r²SCAN run on Cu3N (copper nitride) (Pm-3m, cubic), +3% [111] uniaxial strain finished: lowest Γ-point phonon frequency excluding acoustic modes (imaginary reported as negative) = 82.82 cm⁻¹
GGA-PBEsol run on BaMg2Ag3 intermetallic (P6/mmm, hexagonal) finished: density of states N(E) averaged over approximately E_F ± 0.4 eV = 0.491 states/eV per atom, maximum phonon frequency at Γ (simulation cell) = 255.0 cm⁻¹
GGA-PBEsol run on Mg2Cd3S4Se (R3m, rhombohedral) finished: θ_D from the mean sound velocity = 237.6 K
GGA-PBEsol run on BaLa2SnO6 (barium lanthanum tin oxide) (R3, rhombohedral), -3% [0001] uniaxial strain finished: strain energy E_s = 3.077 meV/atom, uniaxial stress (+ tensile, − compressive) = -1.958 GPa
HSE12s run on 4H-SiC, P = 5 GPa finished: calculated lowest direct band-gap energy E_dir = 4.464 eV [measured: SiC (3C, F-43m) at ambient pressure: smallest direct gap = 6.0 eV (298 K)]
r²SCAN run on K2ZnSnTe4 (potassium zinc tin telluride) (I-42m, tetragonal) finished: calculated density = 4.746 g/cc, mean nearest-neighbour distance = 2.938 Å, a-axis length = 8.692 Å, c-axis lattice parameter = 7.157 Å, average distance between K and its 10 nearest neighbours = 3.669 Å
EAM (force field) run on Ag5Cu3 intermetallic (P4/mmm, tetragonal) finished: bulk modulus K = 118 GPa
r²SCAN run on In3B4P4As3 (R3m, rhombohedral) finished: density of states N(E) averaged over approximately E_F ± 0.4 eV = 0.257 states/eV per atom